DFT results

Ta [#136], Si impurity by RPBE on r²SCAN geometries (remark: the same calculation in r2SCAN missed its lab check) → activation energy for interstitial diffusion at equilibrium, referenced to the most stable site 3.40 eV
gas-phase dissociation PHMe⁻ → PH⁻ + CH3 by ωB97M-V//ωB97X-D3(BJ) (remark: not checked against measurements) → E_diss at 0 K 2.77 eV
silicon (100) surface, 2×1 dimer reconstruction, with one hydrogen atom on each dimer atom, reaction [C4H10O3P]* + Ru(tmm)(CO)3 → [C4H10O3P]Ru(tmm)(CO)2* + CO (Ru(tmm)(CO)3 = tricarbonyl(trimethylenemethane)ruthenium) at a full inhibitor layer of butylphosphonic acid (bound by BuPO3H2 + H* → PC4H10O3* + H2; 5.1 per nm²), less one molecule per cell,, 1.18 nm² supercell, gas pressure 10 Pa by transition-state theory on r²SCAN+rVV10 (remark: not checked against measurements; from a constrained structure, not a true saddle; with estimated vibrations) → lg(r_net / s⁻¹) per site, competing pathways excluded, T = 150 °C -20.6, lg(r_net / s⁻¹) per site, competing pathways excluded, T = 250 °C -16.6, lg(r_net / s⁻¹) per site, competing pathways excluded, T = 350 °C -13.8
Ga-Zn-O in the amorphous phase (Ga:Zn at. ratio 1:2), O atom (bonded to 2 Ga and 1 Zn; 3.17 Å from the defect) at interstitial H (charge +1; as a hydroxyl; nearest metals Zn at 2.3 Å, Zn at 2.4 Å, Ga at 2.5 Å, Zn at 2.5 Å and Zn at 2.6 Å) by HSE06 on r²SCAN geometries (remark: such values missed their lab check; a learned potential made the glass) → ¹⁷O C_Q 5.87 MHz